DFT results

r2SCAN run on K2CuSb (Cmcm), (001) in-plane biaxial strain of +2%, no out-of-plane cell relaxation finished: directionally averaged hole effective mass (harmonic mean) = 1.365 mₑ, E_strain = 3.245 meV atom⁻¹, average in-plane stress (σ_xx + σ_yy)/2 (tensile > 0) = 0.847 GPa
PBE run on Ga2AlPAs2 (P3m1) finished: directionally averaged hole effective mass (harmonic mean) = 0.129 mₑ
PBE+D3(BJ) run on HfPtS4 (P2/m), (100) in-plane biaxial strain of +1.5%, no out-of-plane cell relaxation finished: directionally averaged hole effective mass (harmonic mean) = 0.639 mₑ, E_strain = 4.209 meV atom⁻¹, average in-plane stress (σ_xx + σ_yy)/2 (tensile > 0) = 2.333 GPa
GLLB-SC run on cubic BaTiO3 (Pm-3m), +0.5% [110] uniaxial strain (remark: doubtful) finished: directionally averaged hole effective mass (harmonic mean) = 1.360 mₑ